First-principles data

ZnBa3O4 (space group Cmmm) by PBEsol => effective mass of electrons 0.34 m_0
AlIn4AgSe8 (space group P-42m) by r2SCAN => effective mass of electrons 0.16 m_0
calcium indate (space group P2_1/m) by r2SCAN+D3(BJ) => effective mass of electrons 0.33 m_0
AlSrNaH6 (space group F-43m) by OFR2 => effective mass of electrons 0.54 m_0
CaCs2GeCl6 (space group Fm-3m) by HSE12 => effective mass of electrons 0.54 m_0
Mg3PI3 (space group Pm) by PBEsol => effective mass of electrons 0.22 m_0
Ru3Ti2Sb2 (space group R3m) by r2SCAN => effective mass of electrons 0.69 m_0
InBN2 (space group P-4m2) by WC => effective mass of electrons 0.15 m_0
Bi2RbTlS4 (space group C2) by AM05 => effective mass of electrons 0.40 m_0
Al2Ga3As4Sb (space group Cm) by AK13 => effective mass of electrons 0.13 m_0
LuSi2NbO8 (space group I-4) by PBEsol (remark: doubtful) => effective mass of electrons 4.53 m_0
AgLaLi2I6 (space group P-3m1) by vdW-DF3-opt1 => effective mass of electrons 0.69 m_0